Calculated properties

CaLaCu (space group Cmcm, no. 63) by vdW-DF-cx => E_f -0.05 eV atom⁻¹